Simulation summary

Calculations on Hf4TiC5 [R-3m] with PBEsol yield a density of states within about 0.4 eV of the Fermi energy of 0.157 states/eV per atom. With PBE, we obtain for Hf incorporated on the Ti sublattice in perovskite AlTi3C (1 in 24) a density of states within about 0.4 eV of the Fermi energy of 0.638 states/eV per atom. Calculations on N substituting for O in rutile WO2 [P42/mnm] (25% N) with LAK yield a density of states within about 0.4 eV of the Fermi energy of 0.424 states/eV per atom. Calculations on orthorhombic W3NbS8 [Pmm2] with r2SCAN+D3(BJ)-ATM+SOC yield a density of states within about 0.4 eV of the Fermi energy of 0.210 states/eV per atom.